compound; symmetry; system; theory; remark; me* [m0]
Pb4HgS5; R-3m; -; vdW-DF; doubtful; 0.20
C3H9ClSi; P21/m; -; rVV10; -; 0.53
Rb2LiAlH6; Fm-3m; -; LAK; -; 0.48
C10H8N2S2; P21/c; at 4 GPa; HISS; doubtful; 0.95